Computed values

| crystal | space group | functional | remark | result |
|---|---|---|---|---|
| ScLa2Na3Se6 | C2/m, #12 | r2SCAN+rVV10 shifted to the HSE06 gap | - | zero-frequency electronic refractive index 2.39; electronic dielectric constant 5.73; index of refraction at 589 nm 2.58; long-wavelength birefringence 0.144; Δn at 589 nm 0.195; Abbe number Vd 9.0 |
| TlAlS2O8 | P-3m1, #164 | r2SCAN shifted to the HSE06 gap+SOC | - | zero-frequency electronic refractive index 1.63; electronic dielectric constant 2.67; index of refraction at 589 nm 1.65; long-wavelength birefringence 0.010; Δn at 589 nm 0.010; Abbe number Vd 58 |
| ScCuBi2Se5 | Cmc2_1, #36 | r2SCAN shifted to the HSE06 gap+SOC | - | zero-frequency electronic refractive index 3.58; electronic dielectric constant 12.8; index of refraction at 589 nm 4.33; long-wavelength birefringence 0.177; Δn at 589 nm 0.466; photon energy at which the direct absorption coefficient reaches 1 μm⁻¹ 1.12 eV |
| K3PoF | Pm-3m, #221 | r2SCAN shifted to the HSE06 gap+SOC | - | zero-frequency electronic refractive index 2.02; electronic dielectric constant 4.08; index of refraction at 589 nm 2.26; photon energy at which the direct absorption coefficient reaches 1 μm⁻¹ 2.17 eV; calculated optical absorption onset relative to Eg 0.03 eV; photon energy at which the direct absorption coefficient reaches 10 μm⁻¹ 3.21 eV |
| C16H12MnN2O4 | P-1 | r2SCAN+rVV10 shifted to the HSE06 gap | - | zero-frequency electronic refractive index 1.85; electronic dielectric constant 3.41; index of refraction at 589 nm 1.92; long-wavelength birefringence 0.487; Δn at 589 nm 0.576; photon energy at which the direct absorption coefficient reaches 1 μm⁻¹ 2.70 eV |
| VTi2Te4 | Cm, #8 | r2SCAN shifted to the HSE06 gap | - | zero-frequency electronic refractive index 4.73; electronic dielectric constant 22.3; index of refraction at 589 nm 3.07; long-wavelength birefringence 0.742; Δn at 589 nm 0.306; photon energy at which the direct absorption coefficient reaches 1 μm⁻¹ 0.66 eV |
| C13H9ClN2O4 | P-1, #2 | r2SCAN+rVV10 shifted to the HSE06 gap | - | zero-frequency electronic refractive index 1.82; electronic dielectric constant 3.30; index of refraction at 589 nm 1.87; long-wavelength birefringence 0.509; Δn at 589 nm 0.563; Abbe number Vd 20 |
| BiRb4Cs2Sb | P-6m2, #187 | r2SCAN+rVV10 shifted to the HSE06 gap | - | zero-frequency electronic refractive index 2.72; electronic dielectric constant 7.41; index of refraction at 589 nm 2.71; long-wavelength birefringence 0.278; Δn at 589 nm 0.669; photon energy at which the direct absorption coefficient reaches 1 μm⁻¹ 0.57 eV |
| TlAg3TiSe4 | P-43m | r2SCAN+rVV10 shifted to the HSE06 gap | - | zero-frequency electronic refractive index 2.56; electronic dielectric constant 6.57; index of refraction at 589 nm 2.84; photon energy at which the direct absorption coefficient reaches 1 μm⁻¹ 2.73 eV; calculated optical absorption onset relative to Eg 0.56 eV; photon energy at which the direct absorption coefficient reaches 10 μm⁻¹ 2.89 eV |
| spinel In2MgO4 | Fd-3m, #227 | r2SCAN shifted to the HSE06 gap | - | zero-frequency electronic refractive index 1.87; electronic dielectric constant 3.49; index of refraction at 589 nm 1.91; Abbe number Vd 32; photon energy at which the direct absorption coefficient reaches 1 μm⁻¹ 4.29 eV; calculated optical absorption onset relative to Eg 0.75 eV |
| Fe2OF2 | C2/c, #15 | r2SCAN+U shifted to the HSE06 gap | - | zero-frequency electronic refractive index 1.76; electronic dielectric constant 3.10; index of refraction at 589 nm 1.79; long-wavelength birefringence 0.019; Δn at 589 nm 0.023; Abbe number Vd 30 |
| CoP2 | P2_1/c, #14 | r2SCAN shifted to the HSE06 gap | - | zero-frequency electronic refractive index 4.48; electronic dielectric constant 20.1; index of refraction at 589 nm 5.16; long-wavelength birefringence 0.235; Δn at 589 nm 0.498; photon energy at which the direct absorption coefficient reaches 1 μm⁻¹ 1.19 eV |
| C10H15AuClOP | P-1 | r2SCAN+rVV10 shifted to the HSE06 gap | - | zero-frequency electronic refractive index 1.81; electronic dielectric constant 3.29; index of refraction at 589 nm 1.86; long-wavelength birefringence 0.192; Δn at 589 nm 0.217; Abbe number Vd 26 |
| B2F4 | P2_1/c, #14 | r2SCAN+rVV10 shifted to the HSE06 gap | - | zero-frequency electronic refractive index 1.41; electronic dielectric constant 1.99; index of refraction at 589 nm 1.42; long-wavelength birefringence 0.047; Δn at 589 nm 0.048; Abbe number Vd 77 |
| CaB2C2 | I4/mcm | r2SCAN shifted to the HSE06 gap | - | zero-frequency electronic refractive index 3.18; electronic dielectric constant 10.1; index of refraction at 589 nm 6.42; long-wavelength birefringence 0.689; Δn at 589 nm 2.365; photon energy at which the direct absorption coefficient reaches 1 μm⁻¹ 1.95 eV |
| CrMgAgCl6 | P-31c, #163 | r2SCAN+U shifted to the HSE06 gap | - | zero-frequency electronic refractive index 1.92; electronic dielectric constant 3.68; index of refraction at 589 nm 1.99; long-wavelength birefringence 0.005; Δn at 589 nm 0.002; Abbe number Vd 16 |
| Sn2SrF6 | C2/c, #15 | r2SCAN shifted to the HSE06 gap | - | zero-frequency electronic refractive index 1.74; electronic dielectric constant 3.03; index of refraction at 589 nm 1.79; long-wavelength birefringence 0.052; Δn at 589 nm 0.062; Abbe number Vd 23 |
| ZnKBP2O8 | C2/c, #15 | r2SCAN shifted to the HSE06 gap | - | zero-frequency electronic refractive index 1.55; electronic dielectric constant 2.41; index of refraction at 589 nm 1.56; long-wavelength birefringence 0.007; Δn at 589 nm 0.007; Abbe number Vd 85 |
| IrLaSr2O6 | C2/m, #12 | r2SCAN shifted to the HSE06 gap | - | zero-frequency electronic refractive index 2.27; electronic dielectric constant 5.17; index of refraction at 589 nm 2.52; long-wavelength birefringence 0.153; Δn at 589 nm 0.291; photon energy at which the direct absorption coefficient reaches 1 μm⁻¹ 1.61 eV |
| CrLi2Cl4 | C2/m, #12 | r2SCAN+U shifted to the HSE06 gap | - | zero-frequency electronic refractive index 1.72; electronic dielectric constant 2.98; index of refraction at 589 nm 1.75; long-wavelength birefringence 0.050; Δn at 589 nm 0.053; Abbe number Vd 40 |
| RbGdBeTe3 | Cmcm | r2SCAN+rVV10 shifted to the HSE06 gap | - | zero-frequency electronic refractive index 2.51; electronic dielectric constant 6.30; index of refraction at 589 nm 2.87; long-wavelength birefringence 0.185; Δn at 589 nm 0.542; photon energy at which the direct absorption coefficient reaches 1 μm⁻¹ 2.14 eV |
| C15H17F2NO2 | P2_1, #4 | r2SCAN+rVV10 shifted to the HSE06 gap | - | zero-frequency electronic refractive index 1.70; electronic dielectric constant 2.88; index of refraction at 589 nm 1.74; long-wavelength birefringence 0.220; Δn at 589 nm 0.254; Abbe number Vd 24 |
| C13H10Cl2N2PtS | P-1 | r2SCAN+rVV10 shifted to the HSE06 gap | - | zero-frequency electronic refractive index 2.11; electronic dielectric constant 4.46; index of refraction at 589 nm 2.41; long-wavelength birefringence 0.799; Δn at 589 nm 1.285; photon energy at which the direct absorption coefficient reaches 1 μm⁻¹ 2.31 eV |
| Sn2AgTlCl6 | P1, #1 | r2SCAN+rVV10 shifted to the HSE06 gap | - | zero-frequency electronic refractive index 2.08; electronic dielectric constant 4.35; index of refraction at 589 nm 2.17; long-wavelength birefringence 0.088; Δn at 589 nm 0.107; Abbe number Vd 16 |
| Mg3Eu4H14 | P-62m, #189 | r2SCAN shifted to the HSE06 gap | - | zero-frequency electronic refractive index 2.24; electronic dielectric constant 5.04; index of refraction at 589 nm 2.81; long-wavelength birefringence 0.012; Δn at 589 nm 0.002; photon energy at which the direct absorption coefficient reaches 1 μm⁻¹ 2.20 eV |
| Au3RbCs2 | P4/mmm, #123 | r2SCAN shifted to the HSE06 gap+SOC | - | zero-frequency electronic refractive index 2.52; electronic dielectric constant 6.34; index of refraction at 589 nm 3.14; long-wavelength birefringence 0.033; Δn at 589 nm 0.079; photon energy at which the direct absorption coefficient reaches 1 μm⁻¹ 1.54 eV |
| Zn2NpO10P2 | C2/m, #12 | r2SCAN shifted to the HSE06 gap | - | zero-frequency electronic refractive index 1.83; electronic dielectric constant 3.35; index of refraction at 589 nm 1.87; long-wavelength birefringence 0.112; Δn at 589 nm 0.112; Abbe number Vd 26 |
| Ag2BaCl8 | I422, #97 | r2SCAN+rVV10 shifted to the HSE06 gap | - | zero-frequency electronic refractive index 2.21; electronic dielectric constant 4.88; index of refraction at 589 nm 2.75; long-wavelength birefringence 0.275; Δn at 589 nm 0.827; photon energy at which the direct absorption coefficient reaches 1 μm⁻¹ 1.91 eV |
| Ti2CrTl2S6 | P-1, #2 | r2SCAN shifted to the HSE06 gap | - | zero-frequency electronic refractive index 3.08; electronic dielectric constant 9.49; index of refraction at 589 nm 2.92; long-wavelength birefringence 0.335; Δn at 589 nm 1.580; photon energy at which the direct absorption coefficient reaches 1 μm⁻¹ 1.16 eV |
| CrCoO4 | Cmcm, #63 | r2SCAN+U shifted to the HSE06 gap | - | zero-frequency electronic refractive index 2.37; electronic dielectric constant 5.62; index of refraction at 589 nm 2.58; long-wavelength birefringence 0.098; Δn at 589 nm 0.192; photon energy at which the direct absorption coefficient reaches 1 μm⁻¹ 2.62 eV |
| Zr2Pr2O7 pyrochlore | - | r2SCAN shifted to the HSE06 gap | 4f levels left out | zero-frequency electronic refractive index 2.03; electronic dielectric constant 4.12; index of refraction at 589 nm 2.07; Abbe number Vd 40; photon energy at which the direct absorption coefficient reaches 1 μm⁻¹ 5.89 eV; calculated optical absorption onset relative to Eg 0.61 eV |
| Ba2GaGeP | P21/m | r2SCAN+rVV10 shifted to the HSE06 gap | - | zero-frequency electronic refractive index 3.85; electronic dielectric constant 14.8; index of refraction at 589 nm 3.12; long-wavelength birefringence 1.302; Δn at 589 nm 0.676; photon energy at which the direct absorption coefficient reaches 1 μm⁻¹ 0.76 eV |